DFT results

| crystal | system | functional | remark | result |
|---|---|---|---|---|
| vacuum-separated Hf0.5Zr0.5O2 (010) slab containing 6 cation planes and constructed from the nonpolar orthorhombic structure (space group Pbcn) | indexed on a 4.9 × 5.7 × 5.2 Å cell, Hf and Zr in alternate planes, with 1 H2O taken up on each face per 26 Å² cell | r2SCAN+rVV10 | not checked against measurements; it may have no barrier to the lower form; sensitive to the arrangement of H; only metastable; the k-mesh can miss a band edge | electron affinity (E_vac − bulk E_C), higher-E_vac face 2.35 eV; electron affinity from the bulk CBM at the surface with the lower vacuum level 1.81 eV |
| unsupported 8-cation-layer (101) slab cleaved from ferroelectric o-HfO2 (Pca21) | polar axis c, with 5 H2O taken up on each face per 36 Å² cell | r2SCAN+rVV10 | not checked against measurements; some molecules are loosely bound and turn easily; sensitive to the arrangement of H; the k-mesh can miss a band edge | E_vac − E_CBM(bulk) at the positive polar face -0.42 eV |